DFT (r2SCAN) predicts that WSi2 (space group I4/mmm) (C11b structure, in hydrostatic tension) has a minimum Christoffel stiffness over all directions and polarisations (6% mean linear strain) of 113.2 GPa and a minimum Christoffel stiffness over all directions and polarisations (8% mean linear strain) of 88.5 GPa.
DFT (r2SCAN) gives Ru (space group P6$_3$/mmc, No. 194) (under negative hydrostatic pressure) a minimum Christoffel stiffness over all directions and polarisations (6% mean linear strain) of 109.0 GPa and a minimum Christoffel stiffness over all directions and polarisations (8% mean linear strain) of 85.8 GPa.